GaIn2Sr4, (10-11)-cut slab, ~14 Å thick, indexed on the ordered crystal's axes by DFT-HSE06 -> density of states within about 0.2 eV of the Fermi energy 0.765 states/eV per atom
AlPtHf (P-62m, #189), (10-10)-oriented surface, film thickness 12.3 Å by vdW-DF2 -> computed bandgap 0.00 eV
Ta3NiS6 (P6322), neutral Ta vacancy (site 1 of 2), 40-atom cell by DFT-r2SCAN -> mean outward relaxation of the nearest neighbours around the defect 0.007 Å, largest displacement of a host atom 0.145 Å
Ag4Mg2CaSr (Pmm2, #25) by MS1 -> density of states within about 0.4 eV of the Fermi energy 0.449 states/eV per atom
Al6CuNi2Pt3 (Cmmm, #65), neutral vacancy on the Al sublattice (V_{Al}) (next to 6 Al, 4 Ni and 4 Pt), 24-atom supercell, elemental reference states by SevenNet-0 (machine-learned potential) -> energy of formation 1.02 eV
Rh6ScAs4 (P-6m2, #187), neutral vacancy on the As sublattice (V_{As}) (6-fold site), 33-site supercell by SCAN (remark: doubtful: the average over energy may be far from the value at the Fermi level itself, and can even change the other way) -> density of states within about 0.4 eV of the Fermi energy 0.473 states/eV per atom
Be2BO3F (R-3c), N substituting for O, 1 in 18 by r2SCAN+D3(BJ) -> total spin magnetic moment of the cell 1 μ_B, largest single-site spin moment (m_max) 0.493 μ_B
GaInAsSb (P-4m2, #115), neutral Cu in an interstitial position (Cu_{i}), 32-site supercell by DFT-HSE06 -> computed HOMO-LUMO gap 0.000 eV
Mo2W3S5Se5 (Cm, #8), freestanding sheet, 1 ML by HISS -> computed smallest direct gap 2.113 eV, hole conductivity effective mass (directional harmonic mean) 0.398 m0
V3PtN (C2/m), (110) surface, 10.6 Å film by BEEF-vdW -> density of states within about 0.2 eV of the Fermi energy 0.907 states/eV per atom
Ba2CuZnO4 (P4/mmm), Al substituting for Cu, 1 in 4 by DFT-HSE06 -> substitutional energy -5.03 eV
Mo4SSe4Te3 (Cm), neutral S-on-Mo antisite (next to 2 Se and 4 Te), 24-atom cell, from the pure elements by r2SCAN+rVV10 -> energy of formation 3.77 eV
HfBaP2 (C2/m, #12) by DFT-r2SCAN -> Debye temperature (elastic) 314.2 K
PdBaP (P-6m2, #187) by DFT (LDA) -> density of states within about 0.2 eV of the Fermi energy 0.607 states/eV per atom, average band velocity magnitude at E_F 4.528 10⁵ m/s
MnCaSrSe3 (Cmcm, #63), neutral vacancy on the Se sublattice (V_{Se}) (6-fold site), 36-site supercell by DFT-r2SCAN (remark: not the ground state) -> total spin magnetic moment of the cell 30 μ_B, largest single-site spin moment (m_max) 4.408 μ_B
Zn3Pt (I4/mmm, #139), (100)-oriented surface, film thickness 9.3 Å by DFT-HSE06 -> computed bandgap 0.00 eV
Ba2N2At (C2/c, #15), (010)-oriented surface, film thickness 8.8 Å by DFT-HSE06 -> computed bandgap 1.07 eV
ZrSn3Se8 (P2/m) by HSE03 -> computed bandgap 0.55 eV
IrSc2Mg (Fm-3m, #225), (110)-oriented surface, film thickness 11.7 Å by DFT-HSE06 (remark: doubtful: it includes the strain energy of another functional's geometry) -> γ_surf 1.39 J m⁻²
Pd6Ge2S (P31m) by DFT-r2SCAN -> cell parameter a 6.876 Å, unit cell dimension c 3.286 Å
TiHfSe3Te (P21/m, #11) by TASK (remark: doubtful: the average over energy may be far from the value at the Fermi level itself, and can even change the other way) -> density of states within about 0.4 eV of the Fermi energy 0.276 states/eV per atom
Ta2VC2 (R-3m), (11-20) surface, 7.7 Å film by DFT-r2SCAN -> E_vac − E_F 3.51 eV
In2SbSe (P4/mmm, #123), Bi at the In position (Bi_{In}) (next to 2 Sb and 4 Se), 1 in every 16 substituted by r2SCAN+SOC (remark: doubtful: it includes the strain energy of another functional's geometry) -> substitutional energy 0.71 eV
Cu2La2O5 (Pbam, #55), (100)-oriented surface, film thickness 8.1 Å by DFT-r2SCAN -> computed bandgap 0.00 eV